Computed values

formula & space group & system & method & remark & result \\
\hline
LuSF & R-3m & (11-20) surface, 3.9 Å film & PBEsol & - & γ_surf 0.5 J/m^2 \\
IrMoV14 & P4/mmm & Va_{V} (q = 0) (site 3 of 5), 32-site supercell, all Δμ = 0 relative to the elemental phases & HSE06 & doubtful: it includes the strain energy of another functional's geometry & energy of formation 2.2 eV \\
CrBaP2O7 & P-1 & - & SOGGA11 & - & largest on-site spin moment 3.706 Bohr magnetons \\
CsH2N & P1 & - & RS-DDH & - & theoretical largest energy gap near the Fermi level 4.740 eV; theoretical energy of the lowest unoccupied state relative to the highest occupied state 4.740 eV \\
Al11Ga4GeSb16 & C2 & - & HSE06 & - & theoretical largest energy gap near the Fermi level 0.705 eV; theoretical energy of the lowest unoccupied state relative to the highest occupied state 0.000 eV \\
gamma-MnO2 (001) & C2/m & t_film = 19.6 Å & r2SCAN+rVV10 & not the ground state & net spin moment 1.0 μB/atom \\
Mo5W2Nb & I4/mmm & Mo_{Nb} (q = 0), 32 atoms per supercell & r2SCAN+SOC & - & mean density of states in a window of roughly ±0.4 eV centred on E_F 0.478 states/eV per atom \\
Bi3SeS3 & P21/m & - & mBEEF & doubtful & mean density of states in a window of roughly ±0.4 eV centred on E_F 0.229 states/eV per atom \\
Zn2Hg2MgSe5 & I-4m2 & - & r2SCAN+D4 & - & m_e* 0.09 m_0 \\
powellite (MoCaO4) & - & - & PBEsol & doubtful & m_h* (harmonic average over directions) 2.107 m_0 \\
SnCdSeTe & R3m & v_{Te} (q = 0), 28-site supercell, all Δμ = 0 relative to the elemental phases & MACE-MPA-0 (machine-learned potential) & doubtful: it includes the strain energy of another functional's geometry & energy of formation 0.6 eV \\
beta-Al9Mn3Si & - & Pb_{Al} (13-fold site), substitution level 1/18 & HSE06 & doubtful: the moment doesn't fit the electron count, so bands are partly filled on this k-mesh & theoretical energy of the lowest unoccupied state relative to the highest occupied state 0.000 eV; total magnetic moment per cell 11.24 Bohr magnetons; largest on-site spin moment 2.626 Bohr magnetons \\
InTlF3 (010) & C2/m & t_film = 6.5 Å & HISS & - & theoretical E_gap 3.2 eV \\
Zr5Pb3Te & P63/mcm & Hf substituting for Zr (8-fold site), 1 in 20 & SOGGA11 & - & mean density of states in a window of roughly ±0.4 eV centred on E_F 0.548 states/eV per atom \\
Cu7LaO12 & Im-3 & v_{O} (q = 0), 40 atoms per supercell & r²SCAN & - & mean density of states in a window of roughly ±0.4 eV centred on E_F 0.409 states/eV per atom \\
Al2InAs3 & Pmn2_1 & Pb_{In}, substitution level 1/4 & r²SCAN & - & a-axis length 4.111 Å; b 12.53 Å; cell parameter along the c axis 5.822 Å; mean dopant–neighbour distance over the 4 closest atoms 2.779 Å; relative change in mean atomic volume 1.655 % \\